{"compound": "R-3c Al2O3 (0001) on top of R-3m NiCl2 (0001)", "method": "r2SCAN+rVV10 with HSE06 band edges", "valence band offset of the film with respect to the substrate [eV]": 1.86, "conduction band offset of the film with respect to the substrate [eV]": 5.82}
{"compound": "film of Pm-3m HoRh (110) on Fm-3m SrTe (100), coincidence cell 2", "method": "r2SCAN+rVV10", "shortest distance across the interface [Å]": 2.76, "interfacial dipole shift [eV]": 1.24}
{"compound": "C2/m Al2O3(100) on C2/m AlNbO4(001)", "method": "r2SCAN+rVV10", "work of separation (WoS) [J m-2]": 1.32, "shortest distance across the interface [Å]": 1.85, "interfacial dipole shift [eV]": -0.409}
{"compound": "Fm-3m Cu(100) on Fd-3m Y2Ti2O7(100)", "method": "r2SCAN+rVV10", "shortest distance across the interface [Å]": 1.94, "interfacial dipole shift [eV]": 0.678}
{"compound": "Fm-3m LiF(100) on Pm-3m ScF3(100)", "method": "r2SCAN+rVV10", "work of separation (WoS) [J m-2]": 0.201, "shortest distance across the interface [Å]": 1.94, "interfacial dipole shift [eV]": 0.260}
{"compound": "F-43m AlAs (100) on top of F-43m BN (100), coincidence cell 2", "method": "r2SCAN+rVV10 with HSE06 band edges", "valence band offset of the film with respect to the substrate [eV]": 2.17, "conduction band offset of the film with respect to the substrate [eV]": -1.64}
{"compound": "HfTi3O", "space_group": "Pm-3m", "system": "partner: Mg(0001)", "method": "r2SCAN", "r2SCAN work of adhesion to Mg(0001) [J m-2]": 2.24, "r2SCAN wetting ratio with Mg(0001)": 1.83}
{"compound": "interface between NbTi and a-ZrO2", "method": "r2SCAN", "remark": "a learned potential made the glass; this method failed a lab check: effective work function on HfO₂", "gate electrode EWF [eV]": 3.88}
{"compound": "film of F-43m InP (110) on I-42d CdSnP2 (101), coincidence cell 3", "method": "r2SCAN+rVV10", "work of separation (WoS) [J m-2]": 0.964, "shortest distance across the interface [Å]": 2.19, "interfacial dipole shift [eV]": 0.421}
{"compound": "tetragonal Cd2Ba3As2F4", "space_group": "I4/mmm", "method": "HSE06", "theoretical band gap [eV]": 1.77}
{"compound": "film of R3m InSe (0001) on R-3c AlF3 (01-12)", "method": "r2SCAN+rVV10", "work of separation (WoS) [J m-2]": 0.188, "shortest distance across the interface [Å]": 2.97, "interfacial dipole shift [eV]": -0.159}
{"compound": "Fm-3m KBr(110) on R-3c Al2O3(01-12)", "method": "r2SCAN+rVV10 with HSE06 band edges", "valence band offset of the film with respect to the substrate [eV]": 0.728, "conduction band offset of the film with respect to the substrate [eV]": -1.95}
{"compound": "P21/c Sr2B2O5 (001) on top of Fd-3m Si (110)", "method": "r2SCAN+rVV10 with HSE06 band edges", "valence band offset of the film with respect to the substrate [eV]": -4.93, "conduction band offset of the film with respect to the substrate [eV]": 0.119}
{"compound": "P21/c HfO2(11-1) on Pa-3 MgSe2(100)", "method": "r2SCAN+rVV10 with HSE06 band edges", "valence band offset of the film with respect to the substrate [eV]": -2.64, "conduction band offset of the film with respect to the substrate [eV]": 0.364}
{"compound": "HfN on SiGe(001)", "method": "r2SCAN", "interface energy E_int [J m-2]": 1.18}
{"compound": "film of Fm-3m BaO (100) on Pnma CsPbBr3 (010)", "method": "r2SCAN+rVV10", "work of separation (WoS) [J m-2]": 0.608, "shortest distance across the interface [Å]": 2.22, "interfacial dipole shift [eV]": -2.55}
{"compound": "interface between Mg3Au and a-HfO2", "method": "r2SCAN with HSE06 band edges", "remark": "a learned potential made the glass; doubtful", "hole barrier height [eV]": 4.51}
{"compound": "F-43m ZnSe(110) on R-3m CsICl2(01-12)", "method": "r2SCAN+rVV10", "work of separation (WoS) [J m-2]": 0.357, "shortest distance across the interface [Å]": 2.53, "interfacial dipole shift [eV]": 0.706}
{"compound": "film of Fm-3m NaCl (100) on R-3m Ba3Nb2O8 (01-12)", "method": "r2SCAN+rVV10", "work of separation (WoS) [J m-2]": 0.478, "shortest distance across the interface [Å]": 2.25, "interfacial dipole shift [eV]": 0.569}
{"compound": "film of I4/m Ti5Te4 (110) on Fm-3m BaS (100)", "method": "r2SCAN+rVV10", "remark": "this method failed a lab check: work of separation", "work of separation (WoS) [J m-2]": 0.448}
{"compound": "film of Fm-3m KCl (100) on F-43m InSb (110)", "method": "r2SCAN+rVV10", "work of separation (WoS) [J m-2]": 0.193, "shortest distance across the interface [Å]": 2.91, "interfacial dipole shift [eV]": -1.18}
{"compound": "Pm-3m KZnF3 (110) on top of P42/mnm ZnF2 (100)", "method": "r2SCAN+rVV10 with HSE06 band edges", "valence band offset of the film with respect to the substrate [eV]": 0.496, "conduction band offset of the film with respect to the substrate [eV]": 0.721}
{"compound": "film of Pa-3 CuS2 (110) on Fm-3m Li2Te (110), coincidence cell 2", "method": "r2SCAN+rVV10", "shortest distance across the interface [Å]": 2.35, "interfacial dipole shift [eV]": 1.12}
{"compound": "Ta2N3F", "space_group": "C2/m", "method": "r2SCAN", "theoretical band gap [eV]": 2.39}